Simulation summary

revM06 run on Na2TiO3 (Imm2) finished: calculated smallest direct gap = 7.439 eV